Computed values

In-Ga-O in the amorphous phase (In:Ga at. ratio 2:1), O atom (bonded to 3 In and 1 Ga; 2.67 Å from the defect) at interstitial H (charge -1; as H on metal; nearest metals In at 2.0 Å, In at 2.0 Å, Ga at 3.0 Å, Ga at 3.2 Å and In at 3.5 Å); r2SCAN meta-GGA (remark: such values missed their lab check; a learned potential made the glass; usually not the lowest form at this charge; includes a lasting rearrangement of the glass); quadrupole coupling C_Q of ¹⁷O: 4.26 MHz; field-gradient asymmetry η: 0.55
GaN(0001), with OH on three in four of the top Ga atoms and H2O on the rest, after adsorbing 5.7 HCl per nm², removal of one surface atom as NH3(g), 1.05 nm² cell; HSE06//r2SCAN+rVV10 (remark: not checked against measurements; a rebuilt layer, which a real surface needn't reach; an upper bound; the polar slab has an unscreened field; the starting surface has a lower form); removal energy (at the easiest site found, with any ligands taken from the surface): 1.27 eV
electrode reaction [VOF2(OH)(H2O)]⁻ + H2O + H⁺ + e⁻ ⇄ [VF2(OH)2(H2O)2]⁻ (aqueous); ωB97M-V/C-PCM//B3LYP-D4 with no outer waters (remark: the same calculation in ωB97M-V/SMD missed its lab check); standard reduction potential vs SHE: 0.10 V
reaction RhCl(CO)* → RhCl* + CO* on Al/Rh-terminated RhAl(110) precovered with 4.0 Cl per nm², 1.01 nm² cell; harmonic transition-state theory on optB88-vdW//rev-vdW-DF2 (remark: the same calculation in rev-vdW-DF2 missed its lab check on clean surfaces' barriers; the layer rearranges into a higher form than its reference, and a lower one may exist; the barrier may be too high, as the path starts above the reactants' lowest state); log10 of the forward rate constant in s⁻¹ (200 °C): 1.6; log10 of the forward rate constant in s⁻¹ (300 °C): 3.6; log10 of the forward rate constant in s⁻¹ (400 °C): 5.0
gaseous Me2SO2, name: dimethyl sulfone; binary-encounter-Bethe (BEB) theory on G0W0 levels//ωB97X-D3(BJ) (remark: not checked against measurements); electron energy at the peak of the ionization cross section: 84 eV
monoclinic ZrO2 (space group P21/c), pair made of Y replacing Zr and Y replacing Zr (Y_{Zr}–Y_{Zr}), charge 0, atom: O with 1 O at 1.49 Å, 1 Zr at 2.21 Å and 1 Y at 2.23 Å, 2.2 Å from the defect; r2SCAN ΔSCF (remark: such values missed their lab check); core-level O 1s binding-energy shift (relative to the same site in the perfect crystal): 2.50 eV; core-level O 1s binding-energy shift (relative to the mean over O's sites in the perfect crystal): 2.28 eV; initial-state part of the O 1s shift (relative to the same site in the perfect crystal): 2.29 eV; final-state (screening) part of the O 1s shift (relative to the same site in the perfect crystal): 0.21 eV
N2 O1 Si2 (space group Cmc21), pair made of Al replacing Si and F replacing O (Al_{Si}–F_{O}), charge -1, spin 1/2, about C1 symmetry; r2SCAN on HSE06 geometries (remark: this charge is never the stable one); net spin on all the Al atoms: 0.12 electrons; net spin on all the F atoms: 0.15 electrons; net spin on all the N atoms: 0.22 electrons; net spin on all the O atoms: 0.03 electrons; net spin on all the Si atoms: 0.47 electrons
the aqueous cleavage of the Si-C bond of SiF3-CH=CH2 (a cluster model of a low-k film, as made or after a plasma) by F⁻, 3 further explicit waters, etchant at 1 mol/L, associative path; PBE0-D3(BJ)/SMD//B3LYP-D4 (remark: this method missed its lab check; no saddle was found, so a constrained structure stands in for it; in ωB97M-V/SMD it lies below a neighboring minimum, so is no barrier from that side); Gibbs energy of the first transition state relative to the separated reactants (Si-F forms, 25 °C): 31.5 kJ/mol
HfS2, P-3m1 phase, with 4.17% of Hf replaced by Re (6.2 × 10^20 cm^-3), bulk layered crystal, periodic array of neutral dopants, at the undoped r2SCAN+rVV10 lattice, no spin-orbit coupling; LAK on r2SCAN+rVV10 geometries (remark: not checked against measurements; one dopant per cell can't show mixed charge states); number of free carriers per dopant in the host's bands: 0.00
In-Zn-O in the amorphous phase (In:Zn at. ratio 1:1), In atom (bonded to 5 O at 2.02 to 2.29 Å), defect-free, quenched sample 5; r2SCAN meta-GGA (remark: such values missed their lab check, which had only other elements; a learned potential made the glass); quadrupole coupling C_Q of ¹¹⁵In: -299 MHz; field-gradient asymmetry η: 0.18
proton-transfer transition state of the gas-phase ligand exchange HfI4 + CH3CH(CH3)OH → Hf(CH3CH(CH3)O)I3 + HI, singlet path; ωB97X-D3(BJ); Hf-I distance (breaking bond): 3.11 Å; Hf-I Mayer bond order (breaking bond): 0.39; H-O distance (breaking bond): 1.50 Å; H-O Mayer bond order (breaking bond): 0.15; Hf-O distance (forming bond): 1.97 Å; Hf-O Mayer bond order (forming bond): 0.92
InN (indium nitride) (space group P63mc), wurtzite structure, in tension along [10-10], other stresses relaxed; DFT (PBEsol); true tensile stress (at 1% tensile strain): 1.52 GPa; true tensile stress (at 2.5% tensile strain): 3.88 GPa; true tensile stress (at 5% tensile strain): 7.87 GPa; true tensile stress (at 7.5% tensile strain): 11.7 GPa; true tensile stress (at 10% tensile strain): 15.4 GPa; true tensile stress (at 12.5% tensile strain): 18.8 GPa
an extra Ir atom in amorphous Si4O5N2, charge 0, mean over cells; PBEsol on r2SCAN geometries (remark: not checked against measurements; a learned potential made the glass); barrier to migrate 10 Å from its lowest site: 3.66 eV
amorphous phase of Ta2O5, reaction Ta-O + CH3OH → Ta-OCH3 + H-O of one molecule with one Ta-O bond, at one 1.9 Å bond picked for a low transition state, with the attacked Ta bonded to 6 O, and the leaving O to 2 Ta at an angle of 130° to the bond; PBE0-D3(BJ) on r2SCAN+rVV10 geometries (remark: a learned potential made the glass; the attacked bond doesn't fully break); calculated gap of the cell at Γ (at the transition state): 5.50 eV; calculated gap of the cell at Γ (in the product): 5.32 eV
reaction CH3OH* → CH3* + OH* on Mo/Si-terminated tetragonal MoSi2(110); r2SCAN+rVV10//rev-vdW-DF2 (remark: the same calculation in rev-vdW-DF2 missed its lab check); activation barrier from the adsorbed reactant: 1.64 eV; energy of the transition state relative to the gas-phase reactant: 0.68 eV
bare Ag(111) substrate, ordered monolayer of the phosphonic acid C7H9O3P (R-PO(OH)2 → RPO3H* + ½ H2, R = benzyl); BEEF-vdW on rev-vdW-DF2 geometries (remark: not checked against measurements; a small difference, which magnifies errors); reaction energy per added molecule (on going from 3.47 to 3.97 per nm², negative if favourable): -1.0 eV; reaction energy per added molecule (on going from 3.97 to 4.63 per nm², negative if favourable): -0.8 eV